trigonal selenium [P3₂21], substitutional antimony dopant, Sb doping level: 3.7% by PBE+D3(BJ) → theoretical gap between filled and empty levels 0.000 eV
NaGeTaO₅ [C2/c] by DFT (PBEsol) → formation energy -2.37 eV per atom
ordered Sn₀.₂Si₀.₈C [R3m] by MACE-MPA-0+D3(BJ) (machine-learned potential) → shear modulus (Hill average) 131.1 GPa, Young's modulus (Hill average) 324.3 GPa, elastic constant C11 391.6 GPa, elastic constant C12 119.6 GPa, elastic constant C13 85.49 GPa, elastic constant C33 485.4 GPa
FeNiAs₄ [R3̄m] by DFT (PBEsol) → lattice constant a 4.089 Å, lattice constant c 19.39 Å
WP₂ (tungsten diphosphide) [Cmc2₁], (010) slab, 11.1 Å slab by DFT (r2SCAN) → surface energy 1.54 J/m²
HfZrSe4 [P2/c], sheet, 1 layer by r2SCAN+D3(BJ) → ionization potential 5.94 eV
La₂YScO₆ [Cm], (010) slab, 5.6 Å slab by hybrid DFT (HSE06) → theoretical band gap 3.55 eV
ordered Ge₀.₂₅Si₀.₇₅ [P3m1], (112̄0) slab, d_slab = 3.9 Å, hydrogen termination by DFT (PBEsol) → ionization potential 5.57 eV